the study of a defect (r²SCAN, against HSE06's band edges) gives interstitial F in La3Ga5O12 [Ia-3d] a defect formation energy for a midgap Fermi level, minimized over the allowed atomic chemical potentials of 2.37 eV and a fluorine interstitial defect formation energy relative to the pure element, with the Fermi level at midgap of -1.04 eV.

r2SCAN meta-GGA gives TiPb₃O₅ [P2₁] a ρ of 7.66 g/cm³, an energy relative to competing phases of 32 meV atom⁻¹ and a cohesive energy (E_coh) of 4.97 eV/atom.